First-principles data

Tl2PbTeCl2 (I4/mmm) / HSE06 with spin-orbit coupling where it matters / mean electron effective mass: 0.13 electron masses